We ran PET-OMat-S (machine-learned potential) on rhombohedral Ni5Pt2 (R-3m) and found that its elastic constant C44 is 82.41 GPa and its Poisson's ratio (Hill average) is 0.307.
We ran PBEsol on trigonal ordered Hg0.5Zn0.5Se (P3m1) (remark: doubtful) and found that its elastic constant C44 is 16.69 GPa, its Poisson's ratio (Hill average) is 0.352, its longitudinal speed of sound in a polycrystal is 3.409 km/s, its transverse speed of sound in a polycrystal is 1.627 km/s and its elastic Debye temperature is 184.9 K.
When tetragonal ordered Mg0.8Zn0.2O (I4/mmm) is calculated with MACE-MPA-0+D3(BJ) (machine-learned potential), the elastic constant C44 is 123.2 GPa.
When hexagonal VGaC2 (P63mc) is calculated with PET-MAD-S 1.6 (machine-learned potential), the elastic constant C44 is 49.80 GPa, the Poisson's ratio (Hill average) is 0.327, the longitudinal speed of sound in a polycrystal is 7.054 km/s, the transverse speed of sound in a polycrystal is 3.577 km/s and the elastic Debye temperature is 520.9 K.